Calculated properties

Calculations on an N atom (in C3H10NOSn; bonded to 2 C and Sn, and to Zn of the surface) of the adsorbed product of the step O-SnMe(NMe2)2* + H2O → O-SnMe(NMe2)(OH)* + HNMe2 (earlier: SnMe(NMe2)3 binds at O-H and loses NMe2 as HNMe2) on hydroxylated wz-ZnO(0001) (5.6 μ-OH nm⁻²) (coverage 0.92 per nm²) with HSE06 ΔSCF on r²SCAN+rVV10 geometries (remark: not checked against measurements; the slab has an unscreened polarization field; the product may have lower forms) yield a core-level N 1s binding-energy shift (relative to N bonded to 2 C and Sn in gaseous SnMe(NMe2)3) of -1.50 eV.
Calculations on a vacancy–Ga defect pair (V(Al)–Ga(Al)) in α-Al₂O₃ (charge -2, spin 1/2, about C1 symmetry, nucleus: Al with 6 O at 1.86 to 1.94 Å, 1.89 Å from the atom with the most spin) with r²SCAN on HSE06 geometries (remark: the isotropic part lacks core polarization) yield a ²⁷Al isotropic hyperfine coupling constant of -19.0 MHz and a b(²⁷Al) = (A_∥ − A_iso)/2 of 0.87 MHz.